{"formula": "K2NaAu3C6", "sg": "C2/m", "xc": "GGA-PBEsol", "bulk modulus K [GPa]": 41}
{"formula": "VFePt2", "sg": "Pmmn", "case": "(100) surface, 4.3 Å film", "xc": "GGA-PBEsol", "remark": "doubtful", "DOS within ~0.2 eV of EF [states/eV per atom]": 1.022, "spin polarisation of the electronic states near the Fermi level [%]": -27.19, "maximum local spin moment [Bohr magnetons]": 2.825}
{"formula": "orthorhombic Ca₅TaN₄F₂", "sg": "Amm2", "case": "neutral N-site vacancy (5-fold site), 36 atoms per supercell", "xc": "r2SCAN+SOC", "remark": "doubtful: a missing or small moment may come from starting with too little spin, or none", "DOS within ~0.4 eV of EF [states/eV per atom]": 0.192}
{"formula": "tetragonal ordered Hf₀.₅Ti₀.₅B₂(100) slab", "sg": "I4̄m2", "case": "thickness t = 4.8 Å", "xc": "HSE03", "calculated bandgap [eV]": 0.00}
{"formula": "tetragonal intermetallic ZrAg₂(100) slab", "sg": "I4/mmm", "case": "thickness t = 5.3 Å", "xc": "r2SCAN+SOC", "surface energy per unit area [J m-2]": 1.60}
{"formula": "monoclinic Pb₆S₂Se₃Te", "sg": "C2/m", "xc": "r2SCAN meta-GGA", "length of lattice vector a [Å]": 19.03, "b-axis lattice constant [Å]": 4.366, "lattice parameter c [Å]": 8.741, "lattice parameter β (conventional cell) [degrees]": 103.3}
{"formula": "tetragonal intermetallic Ta₄FeCo", "sg": "I422", "xc": "GGA-PBEsol", "second-order elastic constant C33 [GPa]": 365.1, "second-order elastic constant C44 [GPa]": 66.63, "VRH Poisson's ratio": 0.364, "speed of sound (longitudinal, polycrystalline) [km s⁻¹]": 4.653, "shear sound speed (polycrystalline) [km s⁻¹]": 2.150, "θD from the mean sound velocity [K]": 291.5}
{"formula": "monoclinic intermetallic Mo₅Al₃", "sg": "C2/c", "xc": "GGA-PBEsol", "DOS within ~0.4 eV of EF [states/eV per atom]": 0.601}
{"formula": "tetragonal CuGa₄AlTe₈ (copper gallium aluminum telluride)", "sg": "P4̄2m", "xc": "r2SCAN meta-GGA", "calculated largest spacing between adjacent energy levels near the Fermi level [eV]": 0.563, "calculated HOMO-LUMO energy gap ΔEHL [eV]": 0.563}
{"formula": "GeSe", "sg": "R-3m", "expt.": "GeSe (Pnma): formation enthalpy = -50.3 kJ/mol (298.15 K, fluorine combustion calorimetry)", "xc": "WC", "remark": "doubtful: it includes the strain energy of another functional's geometry", "formation energy [eV/atom]": -0.26}
{"formula": "trigonal Hf₃Zr₂TaN₆ (hafnium zirconium tantalum nitride)", "sg": "P3m1", "case": "S atom occupying a N lattice site (site 5 of 6), 1 of 24 replaced", "xc": "HSE06 hybrid DFT", "DOS within ~0.4 eV of EF [states/eV per atom]": 0.218}
{"formula": "triclinic ScSbSe₂Te", "sg": "P1", "xc": "HSE06+D3(BJ)", "calculated largest spacing between adjacent energy levels near the Fermi level [eV]": 1.212, "calculated HOMO-LUMO energy gap ΔEHL [eV]": 1.212}
{"formula": "Mg5Pt6In", "sg": "Immm", "case": "(001) surface, 18.8 Å film", "xc": "r2SCAN+rVV10", "remark": "doubtful: it includes the strain energy of another functional's geometry", "surface energy per unit area [J m-2]": 1.85}
{"formula": "tetragonal ZrTa₂NbN₄ (zirconium tantalum niobium nitride)", "sg": "P4mm", "case": "(110) surface, thickness t = 11.0 Å", "xc": "r2SCAN+D3(BJ)-ATM+SOC", "remark": "doubtful: it includes the strain energy of another functional's geometry", "surface energy per unit area [J m-2]": 1.60}
{"formula": "tetragonal intermetallic LaCuZnGa₂", "sg": "I4̄m2", "case": "neutral Cu antisite on the Ga site, pure-element reservoirs, 25-atom supercell", "xc": "DFT-LDA", "remark": "doubtful: it includes the strain energy of another functional's geometry", "defect formation enthalpy ΔHf [eV]": 1.18}
{"formula": "tetragonal intermetallic La₂PdCu₃Al₄", "sg": "P4̄m2", "xc": "HSE06 hybrid DFT", "DOS within ~0.4 eV of EF [states/eV per atom]": 0.548}
{"formula": "tetragonal intermetallic Ca₃Pt₄Ga₄", "sg": "I4̄2m", "case": "Hg atom occupying a Ga lattice site, 1 of 12 replaced", "xc": "HSE06 hybrid DFT", "substitution energy E_sub [eV]": 1.26}
{"formula": "BaNiSi (barium nickel silicide)", "case": "(001) thin film, ~8 Å thick, indexed on the ordered crystal's axes", "xc": "GGA-PBEsol", "DOS within ~0.2 eV of EF [states/eV per atom]": 0.849}
{"formula": "monoclinic Ni₅Al₂Ge (nickel aluminum germanide)", "sg": "C2/m", "case": "Si atom occupying a Ge lattice site, 1 of 4 replaced", "xc": "r2SCAN meta-GGA", "DOS within ~0.4 eV of EF [states/eV per atom]": 0.551}
{"formula": "tetragonal intermetallic MgCu₅Ga₂", "sg": "P4/mmm", "case": "neutral O interstitial defect, 32 atoms per supercell", "xc": "GGA-PBEsol", "DOS within ~0.4 eV of EF [states/eV per atom]": 0.260}
{"formula": "trigonal Pt₅S₄Se₅Te", "sg": "P3m1", "case": "neutral S antisite on the Se site (site 4 of 5), 45 atoms per supercell", "xc": "rVV10", "DOS within ~0.4 eV of EF [states/eV per atom]": 0.321}
{"formula": "cubic Ti₃Cu₂O (titanium copper oxide)", "sg": "P4₁32", "case": "neutral Cu-site vacancy, 24 atoms per supercell", "xc": "r2SCAN meta-GGA", "avg. 1NN radial relaxation around the defect (+ outward, − inward) [Å]": 0.031, "maximum host-atom displacement Δr_max [Å]": 0.139}
{"formula": "orthorhombic CaCu₂GaGe (calcium copper gallium germanide)", "sg": "Imm2", "xc": "r2SCAN+SOC", "DOS within ~0.2 eV of EF [states/eV per atom]": 0.362}
{"formula": "triclinic HgZnC₄N₄S₄", "sg": "P1", "case": "neutral C antisite on the N site, pure-element reservoirs, 28-atom supercell", "xc": "DFT-LDA", "remark": "doubtful: it includes the strain energy of another functional's geometry", "defect formation enthalpy ΔHf [eV]": 4.23}
{"formula": "monoclinic Zr₂Ti₃Si₄ (zirconium titanium silicide)", "sg": "P2₁/c", "xc": "GGA-PBEsol", "formation energy [eV/atom]": -1.00}
{"formula": "hexagonal Ta₂Co₃Si (tantalum cobalt silicide)", "sg": "P6₃/mmc", "case": "Ga atom occupying a Si lattice site, 1 of 6 replaced", "xc": "r2SCAN meta-GGA", "substitution energy E_sub [eV]": 1.29}
{"formula": "cubic intermetallic NiAlSn", "sg": "F4̄3m", "case": "neutral Ni-site vacancy, 24 atoms per supercell", "xc": "GGA-PBEsol", "DOS within ~0.4 eV of EF [states/eV per atom]": 0.348}
{"formula": "AlB2-type magnesium diboride", "case": "Bi atom occupying a Mg lattice site, 12.5% Bi substitution", "xc": "HSE06 hybrid DFT", "DOS within ~0.4 eV of EF [states/eV per atom]": 0.172}
{"formula": "CoPt₂O₆ (cobalt platinum oxide)", "case": "(101̄0) thin film, ~13 Å thick, indexed on the ordered crystal's axes", "xc": "HSE03", "magnetic moment [μB per atom]": 0.26}
{"formula": "hexagonal intermetallic RuSn₅Pb₃", "sg": "P6̄2m", "xc": "r2SCAN meta-GGA", "atomic volume [A^3/atom]": 26.5}
{"formula": "trigonal intermetallic Sc₂Rh₃Ga", "sg": "P3̄m1", "xc": "r2SCAN+SOC", "DOS within ~0.4 eV of EF [states/eV per atom]": 0.270}
{"formula": "monoclinic PbAtI", "sg": "Cm", "xc": "BEEF-vdW", "remark": "doubtful", "mh* (harmonic average over directions) [m_e]": 2.054}